DFT results

DFT (LDA) gives Mo2S3Te in Imm2 (remark: doubtful: it includes the strain energy of another functional's geometry) an E_form of -0.9 eV atom⁻¹.